DFT results

## FrInSe (space group Cmcm, no. 63)
hybrid DFT (HSE06) results
theoretical electronic band gap: 0.00 eV

## MoRh2Pt6 (space group P4_2/mnm, no. 136)
DFT (r2SCAN) results
mean Bader effective charge QB of Mo: 1.31 e
mean Bader effective charge QB of Rh: 0.08 e
mean Bader effective charge QB of Pt: -0.24 e